First-principles data

Compound & Symmetry & Method & Remark & Density of states N(E) averaged over approximately EF ± 0.2 eV [states/eV per atom] \\
\hline
VRu5 & Cmmm & MS0 & - & 0.990 \\
ordered Hf1.5Zr0.5Pd & No. 99 & WC & doubtful: the result may owe much to the strain of another method's geometry & 0.693 \\